NpSi2 in C2/c, Ta substituting for Np, 1 in 8 by DFT-PBEsol -> mean density of states in a window of roughly ±0.4 eV centred on E_F 1.601 states/eV per atom, near-E_F spin polarization 9.00 %, total magnetic moment per cell 3.853 μ_B, highest spin magnetic moment among all atomic sites 3.290 μ_B
CdHg5S2Se2Te2 in C2, monoclinic by DFT-PBEsol (remark: doubtful: it relaxed to a cell whose proportions differ from the given one's by over 8%) -> atomic volume 29.4 Å³ per atom
Ir2O2F3, (001) film, about 11 Å thick (on the ordered crystal's own axes), with Br for the outermost F by DFT-HSE06 (remark: doubtful) -> E_vac − E_CBM 6.10 eV
CaAu2Al(100) in Pnma, orthorhombic, film thickness 11.2 Å by vdW-DF2 -> E_vac − E_F 4.52 eV
CaPd2Ga3 in P6/mmm, hexagonal, Y atom occupying a Ca lattice site, 1 out of 6 by PET-MAD-S 1.6 (machine-learned potential) -> substitutional energy -0.55 eV
Sc3GeN in P4/mbm, tetragonal by DFT-r2SCAN -> length of lattice vector a 6.113 Å, lattice parameter c 4.409 Å, ρ 4.465 g/cm3, average nearest-neighbor distance 2.325 Å, min. internuclear distance 2.188 Å
monoclinic zinc diarsenide by DFT-HSE06 -> theoretical maximum bandgap in the neighbourhood of the Fermi energy 0.963 eV, theoretical occupied-unoccupied gap 0.963 eV [expt.: band gap = 0.9 eV (298 K)]
ZrMo3C2N2 in C2/m, neutral C-on-N antisite, 32-atom cell by DFT-HSE06 -> mean density of states in a window of roughly ±0.4 eV centred on E_F 0.209 states/eV per atom
Fe2Co2Ni(100) in I4mm, tetragonal, film thickness 7.4 Å by DFT-r2SCAN -> surface energy σ 2.51 J m⁻²
MgCd5ZnTe7 in R3m, rhombohedral, Se atom occupying a Te lattice site (site 5 of 7), 1 out of 21 by DFT-PBEsol -> substitutional energy -0.43 eV
Ti3VN4 in Cmmm, neutral V-on-Ti antisite (site 1 of 2), 32-atom cell by DFT-HSE06 -> mean density of states in a window of roughly ±0.4 eV centred on E_F 0.372 states/eV per atom
Hg2Zn3S5 in Imm2, (100) surface, 7.8 Å film by DFT (LDA) -> theoretical direct band gap 1.468 eV
Ca3Sn in P63/mmc, hexagonal by DFT-r2SCAN -> atomic volume 31.2 Å³ per atom
Al2V2O7 in C2/c, monoclinic, neutral O vacancy (site 3 of 4), 44-atom supercell, referenced to the pure elements by DFT-HSE06 (remark: doubtful: it includes the strain energy of another functional's geometry) -> energy of formation 4.62 eV
K2AgCoH6(11-20) in P-3m1, trigonal, film thickness 11.2 Å by HLE17 -> ionisation energy 4.94 eV
FeSbSe in P21/c, (010) surface, 12.1 Å film by DFT-r2SCAN -> E_vac − E_CBM 4.59 eV